Calculated properties

[vdW-DF3-opt2] GaInSeS [P-3m1]: theoretical band gap of the free-standing monolayer = 1.76 eV
[r²SCAN] Sn2InAgBa [I-4m2]: net magnetization = 0.00 μB/atom